DFT results

When a wurtzite Al0.67Sc0.33N(0001) thin-film capacitor with its top and bottom Mo(110) electrodes shorted together (8 cation planes thick, ordered alloy with zigzag chains of the rarer cation, bcc Mo strained to fit the film, abrupt single-domain model, with Pt in place of the metal of the electrode's first plane at its top interface, polarized away from the top interface, planes counted from the interface that the polarization points away from) is calculated with r2SCAN+rVV10 (remark: not checked against measurements; an electrode reconstructed), the electronic density of states D(EF) in cation layer 7 is 0.010 per eV per cation and the electronic density of states D(EF) in cation layer 8 is 0.050 per eV per cation.
We ran r2SCAN+rVV10 on a shorted capacitor of wurtzite Al0.67Sc0.33N (0001) between Pt(111) electrodes (8 cation planes thick, ordered alloy with zigzag chains of the rarer cation, fcc Pt strained to fit the film, single domain, with 1/3 F added for each outermost cation at its top interface, polarized away from the top interface, planes counted from the interface that the polarization points away from) (remark: not checked against measurements; an interface reacted) and found that its electronic density of states D(EF) in cation layer 7 is 0.013 per eV per cation and its electronic density of states D(EF) in cation layer 8 is 0.019 per eV per cation.
We ran r2SCAN+rVV10 on a polar orthorhombic HfO2(001) thin film (space group Pca2_1) with cobalt-terminated CoSi2(001) top and bottom electrodes shorted together (8 cation planes thick, fluorite-type CoSi2 strained to fit the film, abrupt single-domain model, polarization counted from cubic fluorite, polarized from bottom to top, with one O moved from the film's outermost layer into the electrode at the bottom interface, one per 52 Å², neutral cell, planes counted from the interface that the polarization points away from) (remark: not checked against measurements; the electrode is strained by up to 5.6%) and found that its electronic density of states D(EF) in cation layer 7 is 0.0096 per eV per cation and its electronic density of states D(EF) in cation layer 8 is 0.16 per eV per cation.
When a shorted capacitor of polar (Pca21) Hf0.5Zr0.5O2 (001) between W(110) electrodes (8 cation planes thick, ordered alloy, bcc W strained to fit the film, abrupt single-domain model, polarization counted from cubic fluorite, with Sr in place of all the outermost cations and 1 O removed for each outermost cation at its top interface, polarized away from the top interface, planes counted from the interface that the polarization points away from) is calculated with r2SCAN+rVV10 (remark: not checked against measurements), the electronic density of states D(EF) in cation layer 7 is 0.0083 per eV per cation and the electronic density of states D(EF) in cation layer 8 is 0.23 per eV per cation.
We ran r2SCAN+rVV10 on the TiN/Al0.67Sc0.33N/TiN stack in short circuit ((0001)-oriented wurtzite film, Ti-terminated (111) electrodes) (8 cation planes thick, ordered alloy with zigzag chains of the rarer cation, rock-salt TiN strained to fit the film, abrupt single-domain model, with 1 N removed and 1 O added for each outermost cation at its top interface, polarized toward the top interface, planes counted from the interface that the polarization points away from) (remark: not checked against measurements; the electrode is strained by up to 5.6%) and found that its electronic density of states D(EF) in cation layer 7 is 0.0042 per eV per cation and its electronic density of states D(EF) in cation layer 8 is 0.10 per eV per cation.
We ran r2SCAN+rVV10 on (0001)-oriented wurtzite-type ZnO between Mo-terminated MoN(0001) electrodes at zero bias (8 cation planes thick, NiAs-type MoN strained to fit the film, single domain, planes counted from the interface that the polarization points away from) (remark: not checked against measurements; an interface reacted) and found that its electronic density of states D(EF) in cation layer 7 is 0.017 per eV per cation and its electronic density of states D(EF) in cation layer 8 is 0.049 per eV per cation.
When a shorted capacitor of wurtzite Al0.67Sc0.33N (0001) between Al(111) electrodes (8 cation planes thick, ordered alloy with zigzag chains of the rarer cation, fcc Al strained to fit the film, abrupt single-domain model, polarized from bottom to top, with one N vacancy in the layer of cation plane 3 from the bottom, one per 55 Å², neutral cell, planes counted from the interface that the polarization points away from) is calculated with r2SCAN+rVV10 (remark: not checked against measurements; an electrode reconstructed), the electronic density of states D(EF) in cation layer 7 is 0.0082 per eV per cation and the electronic density of states D(EF) in cation layer 8 is 0.056 per eV per cation.